Computed values

Crystal	Space group	Theory	Result
C9H16N2O3	P-1, no. 2	r2SCAN+rVV10	effective electron mass at 4° to the c direction 2.5 m0; effective mass of conduction electrons along a direction inclined 8° to the reciprocal lattice vector a* 4.6 m0; electron effective mass m* parallel to the reciprocal axis b* 41 m0
AgGaSiSe4	I-4	r2SCAN+rVV10	electron eff. mass (ab plane) 0.19 m0; m_e*[001] 0.43 m0
Cu2 K1 Se4 V1	Ama2, no. 40	r2SCAN	m_e*[001] 2.2 m0; electron mass parallel to the b-axis 5.5 m0; electron effective mass along the a axis 9.4 m0
Ag1 In1 S1 Se1	Cc, no. 9	r2SCAN+rVV10	effective electron mass at 17° to the ab-plane normal 0.10 m0; effective mass of electrons at an angle of 17° to the crystallographic a axis 0.11 m0; electron mass parallel to the b-axis 0.13 m0
Br4 Ge1 Sr4	C2/m, no. 12	r2SCAN+rVV10	electron mass parallel to the b-axis 0.28 m0; effective mass of electrons at an angle of 18° to the crystallographic a axis 0.50 m0; effective electron mass at 18° to the ab-plane normal 1.4 m0
C16H12N2O2	P-1, no. 2	r2SCAN+rVV10	effective mass of electrons at an angle of 14° to [01−1] 1.3 m0; effective mass of conduction electrons along a direction inclined 8° to the reciprocal lattice vector a* 3.1 m0; effective mass of electrons at an angle of 8° to [011] 7.0 m0
C21H16FN	P-1, no. 2	r2SCAN+rVV10	effective mass of electrons at an angle of 18° to [101] 4.7 m0; effective mass of conduction electrons along a direction inclined 24° to the reciprocal lattice vector a* 9.1 m0; effective electron mass along a direction 17° from [010] 16 m0
Ho1 Li3 Se6 Tb2	C2/m, no. 12	r2SCAN	electron effective mass along the a axis 0.41 m0; electron mass parallel to the b-axis 0.41 m0; conduction-band effective mass normal to the (001) plane 0.54 m0
Ag1 Cr2 O8 Pa1	I-4m2, no. 119	r2SCAN	electron eff. mass (ab plane) 4.4 m0; m_e*[001] 0.92 m0
Cu1 K1 O8 S2	P-1, no. 2	r2SCAN	effective mass of electrons at an angle of 30° to [1−11] 5.2 m0; effective mass of electrons at an angle of 8° to [11−1] 21 m0
Cr1 Ge1 O6 Pd1	P42nm, no. 102	r2SCAN	electron eff. mass (ab plane) 8.9 m0
Be1 Br2 H2	C2/c, no. 15	r2SCAN+rVV10	electron effective mass along the a axis 0.35 m0; electron mass parallel to the b-axis 0.35 m0
Lu2 Se4 Sr1	Pnma, no. 62	r2SCAN+rVV10	electron mass parallel to the b-axis 0.24 m0; m_e*[001] 0.62 m0; electron effective mass along the a axis 1.0 m0
C10H9NO3S	P-1	r2SCAN+rVV10	effective electron mass along a direction 3° from [010] 5.3 m0; effective mass of conduction electrons along a direction inclined 18° to the reciprocal lattice vector a* 45 m0
C18H13Cl2NO2	P-1	r2SCAN+rVV10	effective mass of electrons at an angle of 20° to [1−10] 4.8 m0; effective mass of electrons at an angle of 13° to [11−1] 10 m0; effective mass of electrons at an angle of 6° to [111] 27 m0
Ga1 H2 K1	Cmcm, no. 63	r2SCAN	m_e*[001] 0.059 m0; electron mass parallel to the b-axis 0.58 m0; electron effective mass along the a axis 1.0 m0
Li2 O6 Pa1 Ta1	P21/c, no. 14	r2SCAN	effective electron mass at 12° to the ab-plane normal 6.3 m0; electron mass parallel to the b-axis 10 m0; effective mass of electrons at an angle of 12° to the crystallographic a axis 11 m0
K2Cd(SeO4)2·2H2O	P-1, no. 2	r2SCAN	effective electron mass at 16° to the ab-plane normal 0.46 m0; effective mass of electrons at an angle of 15° to [1−10] 0.49 m0; effective mass of electrons at an angle of 11° to [110] 0.61 m0
Br2 Dy2 Ge1	P-3m1, no. 164	r2SCAN+rVV10	electron eff. mass (ab plane) 0.21 m0; m_e*[001] 1.1 m0
TlLaSiSe4	P21	r2SCAN+rVV10	electron mass parallel to the b-axis 0.73 m0; effective mass of electrons at an angle of 6° to [10−1] 0.81 m0; effective mass of electrons at an angle of 10° to [101] 1.0 m0
Cs2Sr2BiP	P4mm	r2SCAN+rVV10	electron eff. mass (ab plane) 0.22 m0; m_e*[001] 0.27 m0
Lu1 N3 Zn3	P63/mmc, no. 194	r2SCAN	electron eff. mass (ab plane) 0.14 m0; m_e*[001] 0.17 m0
Eu(OH)2Cl	P21/m	r2SCAN	effective mass of electrons at an angle of 2° to the crystallographic a axis 8.2 m0; electron mass parallel to the b-axis 20 m0
Al2 K3 Sb3	Cmcm, no. 63	r2SCAN+rVV10	m_e*[001] 0.33 m0; electron effective mass along the a axis 0.53 m0; electron mass parallel to the b-axis 2.7 m0